Mg3Ag7Ga2 (space group I4/mmm), neutral Mg vacancy (14-fold site), 24-atom cell by BLYP -> density of electronic states g(E) within roughly 0.4 eV on either side of the Fermi level 0.289 states/eV per atom
ordered ScTe0.75S2.25 (space group Cm) by r2SCAN+D3(BJ) -> density of electronic states g(E) within roughly 0.4 eV on either side of the Fermi level 0.184 states/eV per atom, alloy formation enthalpy from the Cmcm parent compounds ScTe3 and ScS3 -60.36 meV/atom
L12 TaRh3 (space group Pm-3m), Na substituting for Ta, 1 in 8 by r2SCAN+rVV10 -> density of electronic states g(E) within roughly 0.4 eV on either side of the Fermi level 0.647 states/eV per atom
W2Ir3Zn (space group P4/mmm), Li substituting for Zn, 1 in 4 by r2SCAN+SOC -> density of electronic states g(E) within roughly 0.4 eV on either side of the Fermi level 0.518 states/eV per atom
CoIr2Ti4 (space group R-3m) by BEEF-vdW -> density of electronic states g(E) within roughly 0.4 eV on either side of the Fermi level 0.887 states/eV per atom, degree of spin polarisation around E_F 19.29 %, maximum spin magnetic moment on a single atom 0.845 μ_B
AlCo3Sc2 (space group R-3m), Co(Al)^{0} defect, 24 atoms per supercell by PBEsol -> density of electronic states g(E) within roughly 0.4 eV on either side of the Fermi level 1.167 states/eV per atom, degree of spin polarisation around E_F -15.41 %, cell spin magnetic moment 2.817 μ_B, maximum spin magnetic moment on a single atom 0.616 μ_B
Ga4Ba3Si2 (space group C2/m), Ge(Si) defect, 1-in-6 replacement by PBEsol+SOC -> density of electronic states g(E) within roughly 0.4 eV on either side of the Fermi level 0.502 states/eV per atom
TiHf2Te6, V(Te)^{0} defect (next to 3 Hf) in a sheet, 27 atoms per supercell by SOGGA -> density of electronic states g(E) within roughly 0.4 eV on either side of the Fermi level 0.527 states/eV per atom
NiLaSb2 (space group P4/nmm), Al(Ni) defect, 12.5% Al-doped by r2SCAN -> density of electronic states g(E) within roughly 0.4 eV on either side of the Fermi level 0.539 states/eV per atom
V12RuGe3 (space group Pmmm), neutral Ge-on-V antisite (site 1 of 5), 32-atom cell by PBEsol -> density of electronic states g(E) within roughly 0.4 eV on either side of the Fermi level 0.941 states/eV per atom
Al2Pt4Ru (space group I4mm) by r2SCAN -> density of electronic states g(E) within roughly 0.4 eV on either side of the Fermi level 0.738 states/eV per atom
β-Ti3Au (space group Pm-3n), Hf substituting for Ti, 1 in 24 by PBEsol -> density of electronic states g(E) within roughly 0.4 eV on either side of the Fermi level 1.080 states/eV per atom
CoTi2 (space group Fd-3m), Mg(Ti) defect (6-fold site), 1-in-16 replacement by LDA -> density of electronic states g(E) within roughly 0.4 eV on either side of the Fermi level 1.298 states/eV per atom
Al3Cu2Ni2 (space group R3m), Pd(Ni) defect (site 2 of 2), 12.5% Pd-doped by r2SCAN -> density of electronic states g(E) within roughly 0.4 eV on either side of the Fermi level 0.499 states/eV per atom
CuZr2Hf (space group P4/mmm) by rev-vdW-DF2 -> density of electronic states g(E) within roughly 0.4 eV on either side of the Fermi level 0.885 states/eV per atom
IrSr3N3 (space group P63/m) by rMS-RPBEl -> density of electronic states g(E) within roughly 0.4 eV on either side of the Fermi level 0.605 states/eV per atom